First-principles data

crystal & space group & theory & remark & result \\
\hline
Al₂SiTe & I4̄2d & r²SCAN & - & clamped-ion permittivity ε∞ computed with the r2SCAN functional 9.68 \\
rubidium lithium magnesium oxide (RbLiMgO₂) & C2/m & HSE & - & theoretical Eg 4.96 eV \\
palladium scandium indium fluoride (PdSc₈In₇F₄₈) & P1̄ & r²SCAN & the magnetic order is undecided & maximum local magnetic moment 0.64 μ_B; μ_0M_s 0.01 T; energy change from FM to the most stable non-FM ordering 0.0 meV per magnetic atom \\
AgAs₂In₃Se₂ & Fmm2 & r²SCAN+rVV10 & - & B0 56 GPa \\